1. B19 TiPt (Pmma): DFT (r2SCAN) total DOS at the Fermi energy calculated with SOC 0.71 per eV per atom, E_coh (SOC) 5.89 eV per atom
2. RhSr2Si (Amm2): DFT (r2SCAN) rhodium 4d occupation number per atom 8.8, band center ε_4d − E_F of occupied Rh states -2.26 eV, silicon 3p occupation number per atom 3.5, band center ε_3p − E_F of occupied Si states -2.40 eV
3. YScIn2 (Pmmm): DFT (r2SCAN) bulk modulus K 66 GPa
4. Ag2PtSc8 (C2/m): DFT (r2SCAN) scandium 3d occupation number per atom 1.9, band center ε_3d − E_F of occupied Sc states -1.38 eV, platinum 5d occupation number per atom 8.9, band center ε_5d − E_F of occupied Pt states -4.13 eV, silver 4d occupation number per atom 9.6, band center ε_4d − E_F of occupied Ag states -5.55 eV